Computed values

According to RPBE, interstitial O at the asymmetric 48.9° grain boundary (1 -4 0)/(-10 -2 7) (Σ51) in bcc Mo (site ranked 115 of 121 from the most stable by a learned potential, 0.81 solute atoms per nm²) (remark: not checked against measurements) has a binding energy relative to the solute's most stable bulk Mo site, negative when bound of -0.45 eV.